crystal & case & method & remark & result \\
\hline
substitutional nitrogen impurity (N_O) in an amorphous oxide of Ga and Zn in the atomic ratio 1:2 & at an O site originally bonded to Ga at 1.86 Å, Ga at 1.88 Å, Zn at 1.96 Å, Fermi level at the conduction band minimum, against ½N2 and ½O2 & DFT-HSE06 & a learned potential made the glass; not checked against measurements, and a related check on crystals missed; a single hole may be bound too weakly; one site in one model & defect formation energy, q = 0 4.45 eV \\
CH3C(CH2)(CH3)N adsorbed on Si-terminated TaSi2(10-12) precovered with 15.7 Si per nm² & 1.53 nm² cell & r2SCAN+rVV10//rev-vdW-DF2 & the same calculation in rev-vdW-DF2 missed its lab check on clean surfaces; the layer rearranges into a lower form than its reference; the layer has a lower arrangement that the search missed; the layer is metastable & energy of formation from CH4(g), NH3(g) and H2(g) 1.76 eV \\
Al/Ru-terminated RuAl(110) with adsorbed Al(C2H5)3Cl & - & optB88-vdW//rev-vdW-DF2 & the same calculation in rev-vdW-DF2 missed its lab check; a bond is so stretched that an adsorbate may be little more than its pieces; some starts fell apart, so it may be short-lived & ΔE_form (ref. Al(s), CH4(g), HCl(g), H2(g)) 1.29 eV \\
adsorbed BHOC(CH3)(CHC(CH3)(O)) on Ir(100) & - & rev-vdW-DF2 & this method missed its lab check & reaction energy of formation from gaseous BH3, H2O, CH4 and H2 1.31 eV \\
O_i near the SiO2/4H-SiC interface, polar (0001) and (000-1) faces & 3.9 Å into the amorphous SiO2 from interface 2, the C face, (000-1), of 4H-SiC against SiO2, bonded to 2 Si at charge 0, bonded to 2 Si at charge -2, Fermi level at the VBM of 4H-SiC, against O2 molecules & HISS & one site in one model; its rebonding leaves an atom further out short of a bond; the defect moves or rebonds away from this site; not checked against measurements & formation energy (q = 0) 1.89 eV; formation energy (q = -1) 2.25 eV \\
H(ads) on Mo(321) predosed with B to 16.2 atoms per nm² & 1.11 nm² cell & r2SCAN+rVV10//rev-vdW-DF2 & the same calculation in rev-vdW-DF2 missed its lab check on clean surfaces; the search may have missed a lower arrangement of the layer & formation energy E_f with respect to gaseous H2 -0.72 eV; change in adsorption energy relative to the clean surface (positive = weaker binding) 0.17 eV \\
O2 as a molecular interstitial in a low-density model of amorphous InGaZnO4 at 4.75 g/cm³ & at a site beside a void where it rests at charge 0 as a triplet O2 molecule, with O bonded to Zn at 2.42 Å, and O bonded to no metal, Fermi level at the conduction band minimum, against O2 gas & HISS & a learned potential made the glass; not checked against measurements, and a related check on crystals missed; without dispersion; one site in one model & defect formation energy, q = 0 -0.03 eV; defect formation energy, q = -1 -0.87 eV; defect formation energy, q = -2 -1.42 eV \\
Cl_i in a-Ga-Zn-O (Ga:Zn = 2:1) & mean over sites, Fermi level at the conduction band minimum, against ½Cl2 & DFT-HSE06 & a learned potential made the glass; not checked against measurements & defect formation energy, q = -1 -1.31 eV \\
CH3C(CH2)CH2 on the θ-CuAl2(101) surface terminated by Al and Cu & - & r2SCAN+rVV10//rev-vdW-DF2 & the same calculation in rev-vdW-DF2 missed its lab check; the surface itself rearranges & ΔE_form (ref. CH4(g) and H2(g)) 3.35 eV \\
O_i in a-In-Zn-O (In:Zn = 2:1) & at a site where it rests at charge 0 as a peroxide ion, with O bonded to In at 2.16 Å, In at 2.36 Å, In at 2.43 Å, In at 2.57 Å, and O bonded to In at 2.20 Å, In at 2.31 Å, Fermi level at the conduction band minimum, against ½O2 & HISS & a learned potential made the glass; not checked against measurements, and a related check on crystals missed; one site in one model & defect formation energy, q = -2 -1.13 eV \\
Rh(cyclo[C(CHCH3)CHCHCHCH])(cod) adsorbed on Rh(211) & cod: 1,5-cyclooctadiene & rev-vdW-DF2 & this method missed its lab check; a bond is so stretched that an adsorbate may be little more than its pieces; an adsorbate's ring lies on the surface, and has nearly left its metal; some starts fell apart, so it may be short-lived & formation energy E_f with respect to solid rhodium and gaseous CH4 and H2 11.18 eV \\
CH3C(CH3)CH3/WSi2(112) adsorption system (tetragonal phase, Si-terminated, 14.5 Si/nm² preadsorbed) & 1.24 nm² cell & r2SCAN+rVV10//rev-vdW-DF2 & the same calculation in rev-vdW-DF2 missed its lab check on clean surfaces; the surface itself rearranges; the layer rearranges into a lower form than its reference; an adsorbed state may be short-lived; the search may have missed a lower arrangement of the layer & ΔE_form (ref. CH4(g) and H2(g)) 1.25 eV; change in adsorption energy relative to the clean surface (positive = weaker binding) -0.17 eV \\
Ni(CH3N(CH3)CH2C(CH3)O)(dmap) adsorbed on Al-terminated Ni2Al3(10-11) & dmap: 1-dimethylamino-2-propoxide & RPBE//rev-vdW-DF2 & the same calculation in rev-vdW-DF2 missed its lab check; a bond is so stretched that an adsorbate may be little more than its pieces & energy of formation from Ni(s), CH4(g), H2O(g), NH3(g) and H2(g) 10.02 eV \\
CHCHCC adsorbed on Al/Cu-terminated η2-CuAl(001) (axes b < c < a) & - & rev-vdW-DF2 & this method missed its lab check & ΔE_form (ref. CH4(g) and H2(g)) 6.09 eV \\
an N vacancy near the interface of Si3N4 on the polar faces of GaN & 3.7 Å into the amorphous Si3N4 from interface 2, the N face, (000-1), of GaN against Si3N4, at a site bonded to 3 Si, Fermi level at the VBM of GaN, against N2 molecules & DFT-r2SCAN & one site in one model; includes a wider rearrangement of the stack; the carrier is trapped on other atoms nearby; not converged with the cell's size; not checked against measurements & formation energy (q = 0) 1.79 eV \\
O interstitial near the amorphous HfO2/amorphous SiO2 interface & 4.0 Å into the amorphous SiO2 from interface 1, bonded to 2 O at charge +2, bonded to 3 Hf at charge -2, Fermi level at the VBM of amorphous HfO2, against O2 molecules & HISS & one site in one model; the defect moves or rebonds away from this site; its depth differs with its charge; not checked against measurements & formation energy (q = -1) 4.05 eV \\
CCHCH2CHCCHCHC adsorbed on Pt(111) & - & RPBE//rev-vdW-DF2 & the same calculation in rev-vdW-DF2 missed its lab check & ΔE_form (ref. CH4(g) and H2(g)) 10.74 eV \\
O vacancy near the SiO2/polar-Al0.25Ga0.75N interfaces & 1.4 Å into the amorphous SiO2 from interface 1, the metal face, (0001), of Al0.25Ga0.75N against SiO2, at a site bonded to 1 Ga + 2 Si, Fermi level at the VBM of Al0.25Ga0.75N, against O2 molecules & HISS & one site in one model; includes a wider rearrangement of the stack; the carrier is trapped on other atoms nearby; not converged with the cell's size; not checked against measurements & formation energy (q = +1) 1.82 eV \\
adsorbed SiHCl2 on tetragonal MoSi2(112) (Si termination, 14.5 F/nm² preadsorbed) & 1.24 nm² cell & RPBE//rev-vdW-DF2 & the same calculation in rev-vdW-DF2 missed its lab check on clean surfaces; the surface itself rearranges; the layer rearranges into a higher form than its reference, and a lower one may exist; an adsorbed state may be short-lived; the layer has a lower arrangement that the search missed; may include a further rebuilding of the surface & energy of formation from HCl(g), SiH4(g) and H2(g) -0.12 eV; change in adsorption energy relative to the clean surface (positive = weaker binding) 1.79 eV \\
O-vacancy defect close to the Al2O3-on-InP(001) interface (InP termination: In) & 3.3 Å into the amorphous Al2O3 from interface 2, the lower cation-terminated (001) face of InP against Al2O3, at a site bonded to 3 Al, Fermi level at the VBM of InP, against O2 molecules & DFT-HSE06 & one site in one model; not checked against measurements & formation energy (q = +1) 5.52 eV; formation energy (q = 0) 6.48 eV \\
oxygen vacancy in amorphous In–Si–Zn–O (In:Si:Zn = 3:1:2) & mean over sites, Fermi level at the conduction band minimum, against ½O2 & DD-PBE0 & a learned potential made the glass; not checked against measurements; some of its traps are shallow in r2SCAN, and may ionise in a larger cell & defect formation energy, q = 0 3.49 eV \\
CH3CHOH adsorbed on Ru(0001) precovered with 3.1 Me-amd per nm² & 1.59 nm² cell, Me-amd: N,N'-dimethylacetamidinate & RPBE//rev-vdW-DF2 & the same calculation in rev-vdW-DF2 missed its lab check on clean surfaces & energy of formation from CH4(g), H2O(g) and H2(g) 4.20 eV \\
C2 on Al-terminated NiAl(100) & - & RPBE//rev-vdW-DF2 & the same calculation in rev-vdW-DF2 missed its lab check & ΔE_form (ref. CH4(g) and H2(g)) 3.76 eV \\
O interstitial near the Ge(001) interface with Al2O3 & 0.5 Å into the Ge from interface 2, the lower (001) face of Ge against Al2O3, bonded to 3 Ge at charge 0, bonded to 1 Al + 2 Ge at charge -2, Fermi level at the VBM of Ge, against O2 molecules & HISS & one site in one model; includes a wider rearrangement of the stack; the defect moves or rebonds away from this site; not converged with the cell's size; its depth differs with its charge; not checked against measurements & formation energy (q = -2) 0.48 eV \\
an O vacancy near the interface of HfO2 on In-terminated InP(001) & 1.2 Å into the amorphous HfO2 from interface 1, the upper cation-terminated (001) face of InP against HfO2, at a site bonded to 2 Hf + 1 In, Fermi level at the VBM of InP, against O2 molecules & DFT-HSE06 & one site in one model; not checked against measurements & formation energy (q = +1) 3.36 eV; formation energy (q = 0) 4.37 eV \\
silicon vacancy (V_Si) in the vicinity of the Si(001)-Al2O3 interface & 3.0 Å into the Si from interface 2, the lower (001) face of Si against Al2O3, at a site bonded to 4 Si, Fermi level at the VBM of Si, against Si & DFT-r2SCAN & one site in one model; not converged with the cell's size; not checked against measurements & formation energy (q = -3) 6.18 eV \\
SiBr2CH3 on the Sc/Si-terminated ScSi(010) surface (c < a < b setting) & - & rev-vdW-DF2 & this method missed its lab check; some starts fell apart, so it may be short-lived & reaction energy of formation from gaseous CH4, SiH4, HBr and H2 -3.25 eV \\
interstitial hydrogen near the interfaces of a ZrO2/SiO2 bilayer dielectric on Si(001) & 4.9 Å into the amorphous ZrO2 from interface 2, the first interface of SiO2 with ZrO2, bonded to 1 O at charge +1, bonded to 3 Zr at charge -1, Fermi level at the VBM of Si, against H2 molecules & HISS & one site in one model; not checked against measurements & formation energy (q = +1) 0.02 eV; formation energy (q = -1) 0.91 eV \\
AlCl4 adsorbate on D0₂₃-type ZrAl3(110), Al termination & - & rev-vdW-DF2 & this method missed its lab check & formation energy E_f with respect to solid aluminum and gaseous HCl and H2 -6.63 eV \\
Si vacancy near the interface of Al2O3 on the (0001) face of 4H-SiC & 0.8 Å into the 4H-SiC from interface 1, the Si face, (0001), of 4H-SiC against Al2O3, at a site bonded to 3 C + 1 O, Fermi level at the VBM of 4H-SiC, against Si & HISS & one site in one model; includes a wider rearrangement of the stack; a broken-symmetry spin state; not checked against measurements & formation energy (q = -1) 10.07 eV \\
SiH3 on NbSi2(10-12) with Si termination and an Nb precoverage of 16.9 per nm² & 1.53 nm² cell & r2SCAN+rVV10//rev-vdW-DF2 & the same calculation in rev-vdW-DF2 missed its lab check on clean surfaces; the surface itself rearranges; the layer rearranges into a lower form than its reference; an adsorbed state may be short-lived; the layer is metastable & ΔE_form (ref. SiH4(g) and H2(g)) -2.45 eV; change in adsorption energy relative to the clean surface (positive = weaker binding) -1.48 eV \\
interstitial hydrogen near the interfaces of a Hf0.5Zr0.5O2/SiO2 bilayer dielectric on Si(001) & 0.7 Å into the amorphous SiO2 from interface 2, the first interface of SiO2 with Hf0.5Zr0.5O2, bonded to 1 O at charge +1, bonded to 1 Hf at charge -1, Fermi level at the VBM of Si, against H2 molecules & DFT-r2SCAN & one site in one model; not checked against measurements & formation energy (q = +1) -0.12 eV \\